- CoMnO$_{6}$Sn$_{2}$ (space group R3), -1.2% biaxial strain in the (0001) plane: PBEsol electronic DOS in a window of about ±0.2 eV centered on the Fermi energy 0.605 states/eV per atom, spin polarization ratio near the Fermi energy 97.00 %, largest atomic spin magnetic moment 4.194 μB, E$_{strain}$ 3.070 meV atom⁻¹, average in-plane normal stress (+ tensile, − compressive) -3.443 GPa